First-principles data

| formula | symmetry | system | functional | cutoff frequency for 50% of the phonon heat transport in 100 nm grains [cm-1] | cutoff frequency for 90% of the phonon heat transport in 100 nm grains [cm-1] |
|---|---|---|---|---|---|
| CdSc2Se4 | Fd-3m | at 300 K | r2SCAN+rVV10 | 47 | 202 |
| NiPdV2O8 | P-3m1 | at 600 K | r2SCAN+U | 92 | 310 |